Computed values

| crystal | space group | case | method | remark | electron effective mass m* [m_0] |
|---|---|---|---|---|---|
| ZrTiO4 | Pc | - | SCAN | doubtful | 2.03 |
| PbHf2SiO8 | Pm | on the lattice of TiHf2SiO8 | r2SCAN | - | 0.60 |
| monoclinic ordered Sn0.25Ge0.5Si0.25O2 | C2/m | ε_biax = -0.5% in the (001) plane | r2SCAN | - | 0.29 |
| monoclinic ordered Sc0.25In0.75N | Cm | - | PBEsol | - | 0.12 |